First-principles data

AgInGa2 (P4/mmm), neutral Ga antisite on the Ag site, 32-atom supercell by r²SCAN+D3(BJ) → average DOS within approximately ±0.4 eV of the Fermi level 0.342 states/eV per atom
Mg6AuBi2 (P-62m), neutral Bi-on-Mg antisite (10-fold site), 27-atom cell by rMS-RPBEl → average DOS within approximately ±0.4 eV of the Fermi level 0.293 states/eV per atom
W2IrCo (P4/mmm), Ni replacing Co, on 1 of 8 sublattice sites by BEEF-vdW → average DOS within approximately ±0.4 eV of the Fermi level 0.584 states/eV per atom
HfZr3Ti4Al6 (Imm2) by PBEsol → average DOS within approximately ±0.4 eV of the Fermi level 0.659 states/eV per atom, mixing energy relative to Hf2Ti2Al3 and Zr2Ti2Al3 in the P6/mmm structure 0.236 meV per atom
Ba2Au3 (Cmcm) by SG4 → average DOS within approximately ±0.4 eV of the Fermi level 0.493 states/eV per atom
La3RhAl3Ge2 (P31m) by PBEsol → average DOS within approximately ±0.4 eV of the Fermi level 0.452 states/eV per atom
4Hb-TaSe2 (P63/mmc) by r²SCAN+SOC → average DOS within approximately ±0.4 eV of the Fermi level 0.528 states/eV per atom
InSnGaTe3 (Fmm2) by r²SCAN+SOC → average DOS within approximately ±0.4 eV of the Fermi level 0.406 states/eV per atom